Computed values

| Crystal | Case | Functional | Remark | Result |
|---|---|---|---|---|
| m-ZrO<sub>2</sub> (space group P21/c) with uncompensated oxygen vacancies at 4.69% of oxygen sites | no external stress, supercell composition Zr<sub>32</sub>O<sub>61</sub> | DFT-LDA | not checked against measurements; the gap is narrow, which makes responses unsure | mean static permittivity (at fixed strain) 20.4; mean optical permittivity 6.55; lowest principal static permittivity (at fixed strain) 16.4; middle principal static permittivity (at fixed strain) 21.4; highest principal static permittivity (at fixed strain) 23.4 |
| calcium-doped tetragonal Hf<sub>0.25</sub>Zr<sub>0.75</sub>O<sub>2</sub> (space group P42/nmc) with Ca on 3.12% of its cation sites and compensating vacancies on 1.56% of its O sites | no applied stress, one SQS realization with cell contents Zr<sub>24</sub>Hf<sub>7</sub>CaO<sub>63</sub> | r2SCAN+rVV10 | this method missed its lab check | mean static permittivity (at fixed strain) 49.6; lowest principal static permittivity (at fixed strain) 19.9; middle principal static permittivity (at fixed strain) 60.4; highest principal static permittivity (at fixed strain) 68.4 |
| tetragonal P42/nmc ZrO<sub>2</sub> with Ge substituting 6.25% of the cations | Zr<sub>30</sub>Ge<sub>2</sub>O<sub>64</sub> SQS supercell, one configuration, matched to the polar phase's (001) plane at -2% biaxial strain, own lowest-energy orientation | GGA-PBEsol | the same calculation in r2SCAN+rVV10 missed its lab check | mean static permittivity (at fixed strain) 36.3; static permittivity normal to the film (at fixed strain, with its fourfold axis in the film's plane) 45.2; lowest principal static permittivity (at fixed strain) 21.3; middle principal static permittivity (at fixed strain) 42.3; highest principal static permittivity (at fixed strain) 45.4 |
| o-Hf<sub>0.5</sub>Zr<sub>0.5</sub>O<sub>2</sub> (Pca2₁, polar) | (111) film, +3% epitaxial strain, one Hf<sub>16</sub>Zr<sub>16</sub>O<sub>64</sub> SQS supercell | GGA-PBEsol | not checked against measurements | mean static permittivity (at fixed strain) 29.4; static permittivity normal to the film (at fixed strain) 27.2; mean optical permittivity 5.31; static permittivity along the long axis a (at fixed strain) 23.0; static permittivity along b (at fixed strain) 32.4; static permittivity along the polar axis c (at fixed strain) 32.7 |